Simulation summary

compound	space group	case	functional	remark	result
Sr2ZrTiO6	I4/m	-1.5% uniaxial strain along [110]	GGA-PBEsol	doubtful	mean electron mass 0.79 m_e
ordered Sn0.25Ge0.75	No. 156	-	GFN1-xTB (tight binding)	-	volume 26.3 Å³/atom